First-principles data

Crystal, Symmetry, measured, Theory, Shear modulus μ [GPa], Modulus of elasticity [GPa]
InTe (indium monotelluride), "Fm-3m, no. 225", -, r2SCAN meta-GGA, 14, 39
InSbSe, "P3m1, no. 156", -, r²SCAN+rVV10, 14, 36
TiNb2C3, "I41/amd, no. 141", -, r2SCAN meta-GGA, 216, 523
zincblende beryllium oxide, -, "BeO (P63mc): shear modulus 161.8 GPa (polycrystal, 298 K), Young's modulus 380 GPa (ceramic, 298 K)", r²SCAN+rVV10, 166, 401
CaCoRh2O5, "Cmcm, no. 63", -, r²SCAN+U, 65, 175
SrRhIrP2, "P3221, no. 154", -, r2SCAN meta-GGA, 57, 151
Ni2BeSi, "Fm-3m, no. 225", -, r2SCAN meta-GGA, 80, 215
TiMo2C3, P-6m2, -, r2SCAN meta-GGA, 231, 562